Calculated properties

When an In atom (bonded to 6 O at 2.11 to 2.36 Å) in amorphous indium gallium oxide with an atomic In:Ga ratio of 2:1 (melt-quench model no. 4, without defects) is calculated with HSE06 on r²SCAN geometries (remark: such values missed their lab check, which had only other elements; a learned potential made the glass), the ¹¹⁵In NMR quadrupolar coupling parameter C_Q is -111 MHz. We ran HSE06+D3(BJ) on interstitial H near the interface of amorphous Al2O3 on SnO(001) (0.0 Å into the SnO from interface 1, bonded to 1 O at charge +1, bonded to 1 Sn at charge -1, Fermi level at the VBM of SnO, against H2 molecules) (remark: one site in one model; its depth differs with its charge; not checked against measurements) and found that its formation energy for a defect charge of +1 is -1.35 eV. We ran r²SCAN molecular dynamics on one impact of a neutral 50 eV Ar atom on H-terminated Si(100)-(2×1) (one H per dimer atom) (tilted 55° from normal incidence, impact parameter 1.74 Å relative to H 1.4 Å above the top and 0.54 Å relative to H 1.4 Å above the top, 0 K, depth referenced to the highest host atom (negative above)) (remark: one trajectory, not a mean) and found that its nearest-neighbor distance of the projectile at t = 175.2 fs is 3.21 Å. We ran DD-PBE0 on HSE06 geometries on F on N's site next to In on Ga's site in wurtzite GaN (P63mc) (charge +1, spin 1/2, about Cs symmetry, nucleus: In with 3 N at 2.12 Å, part of the defect and with the most spin) (remark: this charge is never the stable one) and found that its NQCC of ¹¹⁵In is 236 MHz and its site spin magnetisation (Voronoi-cell integration) is 0.310 electrons. When B on Si's site next to Zr on Si's site in alpha-quartz SiO2 (P3221) (charge 0, spin 1/2, about C1 symmetry, nucleus: Si with 4 O at 1.60 to 1.64 Å, 3.01 Å from the atom with the most spin) is calculated with r²SCAN on HSE06 geometries, the site spin magnetisation (Voronoi-cell integration) is -0.001 electrons. We ran a mean-field microkinetic model on rev-vdW-DF2 (worse than guessing on published processes) on thermal ALD of MoSi2 on Si-terminated hexagonal MoSi2(10-11) from MoH2Cp2, then SiH3CH3 (doses: 10 Pa for 2 s then 100 Pa for 10 s, with 5 s purges) (remark: this model missed its lab check; growth from the precursor alone may be false; the model has no sink for the precursor's carbon, so any that stays limits growth; saturation is unsure, as dense layers rebuild the surface; no growth of MoSi2; that may be false, as this functional puts deposition too far uphill) and found that its net Mo loading per cycle at T = 100 °C is 0.00 atoms/nm² and its net Si loading per cycle at T = 100 °C is 0.00 atoms/nm². We ran RPBE on rescaled r²SCAN geometries on a freestanding 1.65 nm thick membrane with (101) surface orientation, made of Pt₂Si (I4/mmm, no. 139) (slab of 15 atomic planes cleaved to leave Pt 0.82 Å above the underlying Si plane on each face, conduction along [010] at 300 K) (remark: not checked against measurements) and found that its conductance per unit width in the ballistic limit (Fermi energy shifted by -0.2 eV) is 9.80 G₀/nm, its conductance per unit width in the ballistic limit (Fermi energy shifted by -0.1 eV) is 9.87 G₀/nm, its conductance per unit width in the ballistic limit (Fermi energy shifted by +0.1 eV) is 9.42 G₀/nm and its conductance per unit width in the ballistic limit (Fermi energy shifted by +0.2 eV) is 9.82 G₀/nm. When an O vacancy with added H near the interface of SiO2 on the polar faces of 4H-SiC (model 3) (0.8 Å into a-SiO₂ from interface 1 (a-SiO₂ on Si-face (0001) 4H-SiC)) is calculated with HSE06 (remark: one site in one model; the passivant doesn't stay bonded at the defect; not checked against measurements), the Eb(H) at constant q = +2 (vs. free H atom, Eb > 0 means bound) is 2.47 eV. When the (Sr_Hf + Liᵢ) complex in m-HfO₂ (charge 0, spin 1/2, about C1 symmetry, nucleus: Sr with 7 O at 2.27 to 2.52 Å, part of the defect, 4.43 Å from the atom with the most spin) is calculated with HSE06 (remark: this charge is never the stable one; the isotropic part lacks core polarization), the isotropic ⁸⁷Sr hyperfine coupling constant is -9.07 MHz and the ⁸⁷Sr anisotropic hyperfine coupling b (A∥ = a + 2b) is -2.88 MHz. We ran r2SCAN on an O atom (bonded to 1 Ga and 2 Zn; 3.84 Å from the defect) at an O vacancy (charge +2; the missing O was bonded to 3 Ga; nearest metals Ga at 1.6 Å, Ga at 2.1 Å, Ga at 2.7 Å, Ga at 2.7 Å and In at 3.2 Å) in amorphous InGaZnO₄ cooled from the melt at 3 K/ps (remark: not checked against measurements; a learned potential made the glass; includes a lasting rearrangement of the glass; without the cell's charged background, about 0.2 eV higher per unit of positive charge; with the core hole its sign may differ) and found that its initial-state oxygen 1s core-electron binding energy minus its mean value in the film without defects is -0.32 eV and its O 1s binding energy shift without final-state effects, relative to the same atom in the absence of the defect is -0.05 eV. When the ligand transfer F* + B(CH3)3 → CH3* + BF(CH3)2, which hands CH3 to a top Ga atom (originally bonded to 3 F and 2 O) on fluorinated β-Ga2O3(010), with 11.6 F per nm² (1.37 nm² cell) is calculated with HSE06-D3(BJ)//r²SCAN+rVV10 (remark: not checked against measurements; the surface is metastable, as it has a lower form), the E_ads before reaction (negative = bound) is -0.49 eV, the energy of the separated products relative to the separated reactants is -0.67 eV, the ΔE from separated reactants to adsorbed products, prior to desorption is -1.66 eV and the energy of the desorbed gaseous product relative to its adsorbed state is 0.99 eV. We ran transition-state theory on r²SCAN+rVV10 on the reaction N-AlEt2* + NH2 → N-AlEt(CH2CH2)* + NH3 (hydrogen abstraction by a radical; following N-H* + AlEt3 → N-AlEt2* + C2H6; the grafted Al is bonded to one N and one NH2 of the surface) on AlN(101̄0) surface with one NH₂ bonded to each topmost Al atom and one H to each topmost N atom (computational cell spanning 0.93 nm^2) (remark: not checked against measurements) and found that its log10(kf/s⁻¹) at 300 °C starting from the adsorbed pre-reaction complex is 11.2 and its log10(kf/s⁻¹) at 400 °C starting from the adsorbed pre-reaction complex is 11.5.